When Hf$_{2}$MoO$_{6}$ (P$\bar{1}$) is calculated with HSE06 hybrid DFT, the largest site-resolved magnetic moment is 1.10 μ_B, the magnetisation μ$_{0M}$ is 0.00 T and the energy of the lowest non-ferromagnetic order relative to the ferromagnetic state is 0.0 meV per magnetic atom.